Calculated properties

LaPb$_{2}$Sn$_{2}$ (space group C2/m) by r2SCAN+rVV10 => formation energy from the elements -0.36 eV atom⁻¹